Simulation summary

Formula; Symmetry; Method; Result
PdGaF7; #2; r²SCAN+rVV10; magnetization M 0.00 μ_B/atom
Sr6Cd2As2S5; #166; r²SCAN; "ρ_calc 4.33 g/cm3; E_hull (compound itself excluded from the hull) 10 meV per atom; cohesive energy 4.12 eV atom⁻¹"